Computed values

AlN (aluminum nitride), H–N defect pair (H<sub>i</sub>–N<sub>i</sub>), charge +1, C1 symmetry, local vibrational mode: the 3rd highest of 4, mainly a stretch of N-N | HSE06 at r2SCAN's lattice | wave number within the harmonic approximation 1332 cm⁻¹
clean low-quartz SiO<sub>2</sub>(0001) terminated by siloxane bridges, band of the rock of CH3 bonded to Si (mixed with the antisymmetric Si-C stretch of CH3 bonded to Si; the 2nd highest in wavenumber of 3 such; 2 modes per cell) at the reacting site after the step SiMe3(NMe2) → SiMe3* + NMe2*, lateral cell size 1.4 nm² | rev-vdW-DF2 (remark: such values missed their lab check in r2SCAN+rVV10; the product may have lower forms) | intensity-weighted ⟨ν̃_harm⟩ 752 cm⁻¹
(110) face of zinc-blende ZnS covered with one H<sub>2</sub>S per outermost zinc atom, with one in three molecules dissociated into SH and H, band of the wag of SH2 bonded to Zn (the 3rd highest in wavenumber of 3 such; one mode per cell) at the reacting site after the step S-H* + MoO2Cl2 → S-MoO2Cl* + HCl, lateral cell size 1.2 nm² | r2SCAN+rVV10 (remark: the product may have lower forms) | wave number (harmonic) 495 cm⁻¹ | harmonic frequency with H replaced by D 360 cm⁻¹
4H-SiC (P63mc), Ga on Si's site next to Mg on Si's site, 4H polytype, charge -1, Cs symmetry, local vibrational mode: the 2nd highest of 3, mostly of atoms other than the defect's Mg, in a phonon gap | RPBE at r2SCAN's lattice (remark: its lab check passed, but had no case like this; the ground state's spin is unsure) | wave number within the harmonic approximation 674 cm⁻¹
CdTe (cadmium telluride), P–H defect pair (P<sub>Te</sub>–H<sub>i</sub>), charge 0, C3v symmetry, local vibrational mode: the 3rd highest of 4, 2-fold degenerate | PBEsol at r2SCAN's lattice (remark: the structure may be metastable in r2SCAN) | vibrational wavenumber in the harmonic approximation using a cell with 64 sites and a single k point 280 cm⁻¹
cubic yttria (Ia-3, no. 206), Ca–Si defect pair (Ca<sub>Y</sub>–Si<sub>Y</sub>), charge +1, C1 symmetry, local vibrational mode: the 3rd highest of 4, mainly a stretch of O-Si | PBEsol at r2SCAN's lattice (remark: its lab check passed, but had no case like this) | wave number within the harmonic approximation 740 cm⁻¹
Cu(111) with no preadsorbed species, band of the symmetric Cu-C stretch of C bonded to three Cu and O (mixed with the motion of the slab's own bonds; skeletal bend at Cu bonded to C and 9 Cu; one mode per cell) at the reacting site after the step Mo(CO)6 → Mo(CO)5* + CO*, lateral cell size 0.9 nm² | r2SCAN+rVV10 (remark: such values missed their lab check in r2SCAN+rVV10; the product may have lower forms) | wave number (harmonic) 335 cm⁻¹
GaAs (gallium(III) arsenide), N–S defect pair (N<sub>As</sub>–S<sub>As</sub>), charge +1, Cs symmetry, local vibrational mode: the highest of 3 | r2SCAN (remark: the cell may be too small) | wave number within the harmonic approximation 474 cm⁻¹ | vibrational wavenumber in the harmonic approximation using a cell with 64 sites and a single k point 469 cm⁻¹ | ν̃_harm (¹⁴N → ¹⁵N at the defect's N) 459 cm⁻¹